Simulation summary

Co2As2O7 in Cc was studied in r2SCAN+U, where its computed minimum direct energy gap equals 2.84 eV. Within r2SCAN meta-GGA, Co₃NiAlSi₃ in P2₁ is found to have a mean atomic volume of 10.9 A^3/atom. Within r2SCAN+rVV10, MoAu₅P₄ in P-1 is found to have a formation enthalpy of -0.16 eV per atom. Mn₂CoGe₂ in P-6m2 was studied in r2SCAN meta-GGA, where its formation enthalpy equals -0.17 eV per atom. Within r2SCAN meta-GGA, Fe₆CoPt in Pm-3 is found to have a mean atomic volume of 12.4 A^3/atom. Within the RPA on formation and cohesion (on r2SCAN's orbitals), YZrNi₂Si₂ in P6₃/mmc (remark: from hcp Zr) is found to have a compound formation energy from RPA total energies of -0.80 eV per atom. Within r2SCAN+DMFT at 600 K with a fixed double counting, paramagnetic, TaFeCoAl in F-43m (double counting: fixed, bands: r2scan, kelvin: 600) is found to have a PM-state E_gap (DMFT) of 0.0 eV, a maximum single-axis long-lived local moment of the paramagnetic phase from DMFT of 0.43 μ_B and a largest instantaneous local magnetic moment along one axis from DMFT of 1.65 μ_B. Within PET-MAD, harmonic, on a structure that the potential relaxed and DFT didn't, CaAg₂HfO₄ in Pbcn is found to have a MLIP-predicted lowest ω_opt(Γ) (< 0 if imaginary) of 26 1/cm, a ML-potential frequency of the top Gamma-point phonon excluding the LO shift of 728 1/cm, a minimum phonon frequency over cell-doubling q-points with a machine-learned interatomic potential (negative values denote imaginary frequencies) of 16 1/cm, a wavenumber of the largest imaginary mode from a machine-learned force field (written as negative, 0 if absent) of 0 1/cm, a phonon ω_max (MLIP) of 728 1/cm and an average phonon frequency from a machine-learning interatomic potential of 294 1/cm.